rev-vdW-DF2 predicts that the surface reaction CH2C(C)C(C)CH2O* + O* ⟶ CH2C(C)C(C)CHO* + OH* on the Ru(0001) slab (remark: this method missed its lab check) has a barrier height from the separately adsorbed reactants of 1.79 eV.
rev-vdW-DF2 predicts that the reaction Mo(CH3)Cl3* + H* → MoCl3* + CH4* on Mo(110) (remark: this method missed its lab check; a bond is so stretched that an adsorbate may be little more than its pieces; probably too high; only an estimate, as no saddle converged; further bonds break past the saddle) has a barrier height from the separately adsorbed reactants of 1.17 eV.
optB88-vdW//rev-vdW-DF2 gives the surface reaction CH2C(O)CHC(C)O* + O* ⟶ CHC(O)CHC(C)O* + OH* on the Rh(211) slab (remark: the same calculation in rev-vdW-DF2 missed its lab check) a barrier height from the separately adsorbed reactants of 1.83 eV.